| crystal | space group | system | functional | remark | result |
|---|---|---|---|---|---|
| interstitial O near the interface of HfO2/SiO2 on Si(001) | - | 0.9 Å into the amorphous HfO2 from interface 2, the first interface of SiO2 with HfO2, bonded to 1 Hf + 1 O + 1 Si at charge 0, bonded to 1 Hf + 2 Si at charge -2 | TASK | one site in one model; includes a wider rearrangement of the stack; the defect moves or rebonds away from this site; not converged with the cell's size; its depth differs with its charge; the same calculation in HSE06 missed its lab check | effective correlation energy U (charge -1) -2.19 eV |
| aqueous-phase reaction of F⁻ with SiH(SiH3)2-SiH3 (Si cluster model) that breaks the Si-Si bond | - | with 4 extra explicit water molecules and 1 M etchant, via an associative route | ωB97M-V/SMD//B3LYP-D4 | this method missed its lab check; no saddle was found, so a constrained structure stands in for it | Gibbs energy of the second transition state relative to the separated reactants (Si-Si breaks, 25 °C) 102.2 kJ/mol; Gibbs energy of the third transition state relative to the separated reactants (Si-O forms, 25 °C) 104.8 kJ/mol |
| cubic Cu | Fm-3m | Mn_Cu–Cl_Cu defect pair, supercell, N_sites = 108 | PBEsol on rescaled r²SCAN geometries | the same calculation in r2SCAN missed its lab check on indium's pairs in Cu and Ag | binding energy (of the most stable configuration found, positive if they attract) 0.062 eV |
| hydroxylated anatase TiO2(001), with 4.7 terminal OH per nm² | - | reaction O-H* + Ti(NEt2)4 → O-Ti(NEt2)3* + HNEt2 (first ligand exchange), 1.28 nm² cell | r²SCAN+rVV10 | not checked against measurements | reaction energy (from the separated reactants to the separated products) -1.54 eV; reaction energy (from the separated reactants to the separated products, at the best site found) -1.93 eV; reaction energy (from the separated reactants to the adsorbed products, before desorption) -1.81 eV; desorption energy of the gaseous product 0.27 eV |
| 4H-SiC | P63mc | vanadium (V, which isn't a vacancy) on Si's site next to interstitial H, on the hexagonal site of Si, net spin 2 μB at charge 0 and 1 μB at charge -1, in a metastable form at charge 0 | DD-r²SCAN | - | mass-weighted displacement ΔQ between the charge states (0/-1) 2.98 amu^½ Å; largest displacement of an atom between the charge states (0/-1) 1.55 Å |
| initial complex of Mo(CH3)2F4 with Al(CH3)3 on the gas-phase ligand-exchange pathway to Mo(CH3)3F3 + Al(CH3)2F | - | spin singlet | ωB97X-D3(BJ) | - | entropy at 298 K and 1 bar relative to the separated reactants -164.1 J/(mol K); total Hirshfeld charge on the first reactant's atoms 0.30 e |
| cubic C | Fd-3m | substitutional W, charge +1, spin 1/2, about D2d symmetry, nucleus: C with 4 C at 1.50 to 1.56 Å, 2.61 Å from the atom with the most spin, mean of 8 alike | r²SCAN on HSE06 geometries | in a test radical the isotropic part was over 25% off the all-electron value | isotropic ¹³C hyperfine coupling a 35.7 MHz; axial ¹³C hyperfine coupling b (A∥ = a + 2b) 2.52 MHz |
| amorphous In-Ga-Zn oxide (In:Ga:Zn = 2:1:1) | - | In atom (bonded to 6 O; 3.27 Å from the defect) at interstitial H (charge +1; as a hydroxyl; nearest metals Zn at 2.5 Å, In at 2.5 Å, Ga at 2.7 Å, In at 2.7 Å and In at 2.9 Å) | LAK on r²SCAN geometries | such values missed their lab check, which had only other elements; a learned potential made the glass; includes a lasting rearrangement of the glass | quadrupole coupling C_Q of ¹¹⁵In 121 MHz |